Computed values

Compound & Case & Theory & Remark & Result \\
\hline
H at the (114)[1-10] Σ9 STGB of fcc Rh & interstitial solute, areal density 0.82 nm⁻² & PBEsol + Landauer transport & the same calculation in r2SCAN missed its lab check on pure metals' clean boundaries; may not be converged & RA_doped − RA_clean 0.005 fΩ m²; RA product 0.424 fΩ m²; mean electron reflectivity 49.9 %; ballistic Landauer conductance per unit area 1.179 ×10¹⁵ S/m² \\
Ag substituting for Al at the Σ3 (111)[1-10] symmetric tilt grain boundary in CsCl-type RuAl & 6.49 solute atoms per nm² & r2SCAN + Landauer transport & this method missed its lab check on pure metals' clean boundaries; may not be converged & RA_doped − RA_clean -0.67 fΩ m²; RA product 0.838 fΩ m²; mean electron reflectivity 53.8 %; ballistic Landauer conductance per unit area 0.6416 ×10¹⁵ S/m² \\
substitutional Cu on the Ni site at the Σ5(210)[001] symmetric tilt grain boundary of CsCl-type NiAl & with 1.36 solute atoms per square nanometre & PBEsol + Landauer transport & the same calculation in r2SCAN missed its lab check on pure metals' clean boundaries; may not be converged & RA_doped − RA_clean 0.024 fΩ m²; RA product 0.806 fΩ m²; mean electron reflectivity 45.2 %; ballistic Landauer conductance per unit area 0.5602 ×10¹⁵ S/m² \\
F at the Σ3 symmetric tilt GB (coherent twin, plane (112), axis [1-10]) in bcc W & substitutional (W replaced), solute loading 1.36 atoms per nm² & PBEsol + Landauer transport & the same calculation in r2SCAN missed its lab check on pure metals' clean boundaries; may not be converged & RA_doped − RA_clean 0.2 fΩ m²; RA product 1.16 fΩ m²; mean electron reflectivity 51.8 %; ballistic Landauer conductance per unit area 0.4445 ×10¹⁵ S/m² \\
molybdenum at a Σ3 (112)[1-10] symmetrical tilt grain boundary in face-centered cubic copper & substitutional (Cu replaced), solute loading 3.19 atoms per nm² & r2SCAN + Landauer transport & this method missed its lab check on pure metals' clean boundaries; what a magnetic solute adds depends strongly on the functional; the functionals differ on the solute's moment; may not be converged & RA_doped − RA_clean 0.949 fΩ m²; RA product 1.05 fΩ m²; mean electron reflectivity 54.3 %; ballistic Landauer conductance per unit area 0.5151 ×10¹⁵ S/m² \\
carbon interstitial at the Σ75 asymmetric grain boundary (3 -4 0)/(2 -11 10) in face-centered cubic iridium, misorientation angle 52.2° & site no. 113 of 160 in order of increasing energy from a machine-learning potential, 0.9 solutes per nm² & LAK + Landauer transport & the same calculation in r2SCAN missed its lab check on pure metals' clean boundaries & RA_doped − RA_clean 0.062 fΩ m²; RA product 0.678 fΩ m²; mean electron reflectivity seen from the (3 -4 0) grain 57.8 %; mean electron reflectivity seen from the (2 -11 10) grain 57.1 %; ballistic Landauer conductance per unit area 0.8471 ×10¹⁵ S/m² \\
Ag-doped Σ11(332)[1-10] symmetric tilt grain boundary in bcc Mo & substitutional (Mo replaced), solute loading 1.07 atoms per nm² & r2SCAN + Landauer transport & this method missed its lab check on pure metals' clean boundaries; may not be converged & RA_doped − RA_clean -0.055 fΩ m²; RA product 0.860 fΩ m²; mean electron reflectivity 50.9 %; ballistic Landauer conductance per unit area 0.5917 ×10¹⁵ S/m² \\
O-doped Σ5 (210)[001] symmetric tilt grain boundary in fcc Al & interstitial solute, areal density 5.61 nm⁻² & r2SCAN + Landauer transport & this method missed its lab check on pure metals' clean boundaries; the solute changed the boundary's structure; may not be converged & RA_doped − RA_clean 0.306 fΩ m²; RA product 0.743 fΩ m²; mean electron reflectivity 51.2 %; ballistic Landauer conductance per unit area 0.6891 ×10¹⁵ S/m² \\
Mn at the interface of a Σ7 (0001) twist bicrystal of hcp Ru & substitutional (Ru replaced), solute loading 0.75 atoms per nm² & PBEsol + Landauer transport & the same calculation in r2SCAN missed its lab check on pure metals' clean boundaries; what a magnetic solute adds depends strongly on the functional; may not be converged & RA_doped − RA_clean 0.016 fΩ m²; RA product 0.641 fΩ m²; mean electron reflectivity 51.8 %; ballistic Landauer conductance per unit area 0.8081 ×10¹⁵ S/m² \\
W substituting for Al at the Σ5 (310)[001] symmetric tilt grain boundary in θ-CuAl2 & with 1.1 solute atoms per square nanometre & LAK + Landauer transport & the same calculation in r2SCAN missed its lab check on pure metals' clean boundaries; may include another fault beside the boundary; may not be converged & RA_doped − RA_clean 0.262 fΩ m²; RA product 0.786 fΩ m²; mean electron reflectivity 41.7 %; ballistic Landauer conductance per unit area 0.5303 ×10¹⁵ S/m² \\
MnP-type NiSi (011) twin boundary with Zn in place of Ni & with 3.01 solute atoms per square nanometre & LAK + Landauer transport & the same calculation in r2SCAN missed its lab check on pure metals' clean boundaries; may not be converged & RA_doped − RA_clean 0.020 fΩ m²; RA product 1.91 fΩ m²; mean electron reflectivity 51.6 %; ballistic Landauer conductance per unit area 0.2706 ×10¹⁵ S/m² \\
Mg substituting for Al at the Σ5 (310)[001] symmetric tilt grain boundary in L12 Al3Sc & 0.95 solute atoms per nm² & r2SCAN + Landauer transport & this method missed its lab check on pure metals' clean boundaries; may not be converged & RA_doped − RA_clean 0 fΩ m²; RA product 1.79 fΩ m²; mean electron reflectivity 50.9 %; ballistic Landauer conductance per unit area 0.2845 ×10¹⁵ S/m² \\
Ti substituting for Si at the Σ9 (221)[1-10] symmetric tilt grain boundary in fluorite CoSi2 & 2.36 solute atoms per nm² & LAK + Landauer transport & the same calculation in r2SCAN missed its lab check on pure metals' clean boundaries; the solute changed the boundary's structure; may not be converged & RA_doped − RA_clean 0.62 fΩ m²; RA product 2.67 fΩ m²; mean electron reflectivity 68.3 %; ballistic Landauer conductance per unit area 0.2555 ×10¹⁵ S/m² \\
Ta substituting for Si at the (131) twin boundary in C54 TiSi2 & 2.74 solute atoms per nm², with a the shortest axis and c the longest & PBEsol + Landauer transport & the same calculation in r2SCAN missed its lab check on pure metals' clean boundaries; may not be converged & RA_doped − RA_clean 0.76 fΩ m²; RA product 2.68 fΩ m²; mean electron reflectivity 62.5 %; ballistic Landauer conductance per unit area 0.2333 ×10¹⁵ S/m² \\